Ti2V3C4 in C2/m, #12, (001) surface, 6.3 Å thin film | HSE | calculated bandgap energy: 0.00 eV
Hf2TiGe2 in P4/mbm, (101) surface, 9.8 Å film | HISS | calculated bandgap energy: 0.00 eV
GdP5 in P2_1/m, #11, (001) surface, 15.5 Å thin film | HSE (remark: doubtful: the cells may differ in a second way, such as a distortion that only some of them made, so their differences needn't come from the stated change) | calculated bandgap energy: 0.44 eV
FePdNi4 in C2/m, #12 | HSE | calculated bandgap energy: 0.00 eV
MgYAl in P6_3/mmc, #194, (10-10) surface, 17.4 Å thin film | SOGGA | calculated bandgap energy: 0.00 eV
RbMnP in P4/nmm, #129, (101) surface, 14.5 Å thin film | LDA | calculated bandgap energy: 0.00 eV
EuFe2Si2 in I4/mmm, (101) surface, 7.3 Å film | HSE | calculated bandgap energy: 0.00 eV
ordered Mg0.5Cd0.5S0.75Te0.25 in P3m1, #156, (11-20) surface, 10.5 Å thin film | LDA | calculated bandgap energy: 1.51 eV
Mg2Ir3Zn6, slab model of the (100) surface, about 9 Å thick, orientation given in the ordered crystal's axes, with calcium in place of the outermost magnesium | BEEF-vdW | calculated bandgap energy: 0.00 eV
ZrCu2Zn in Fm-3m, #225, (110) surface, 4.3 Å thin film | r²SCAN+D3(BJ) | calculated bandgap energy: 0.00 eV
HfNb4N5 in I4/m, (100) surface, 3.5 Å film | r²SCAN | calculated bandgap energy: 0.00 eV
PbS in P2_1/m, #11, (010) surface, 4.0 Å thin film | HSE | calculated bandgap energy: 2.27 eV [measured: bulk PbS (phase not stated): band gap = 0.41 eV (direct, bulk)]
AuNi3Sn3 in Cm, (010) surface, 10.0 Å film | r²SCAN+rVV10 | calculated bandgap energy: 0.00 eV
scheelite SrWO4 in I41/a, (101) surface, 14.8 Å film | r²SCAN | calculated bandgap energy: 5.04 eV
FrNaTe in P4/nmm | r²SCANh | calculated bandgap energy: 2.66 eV
Ag2GeSeTe2 in Cmc2_1, #36 | LC-ωPBE | calculated bandgap energy: 5.10 eV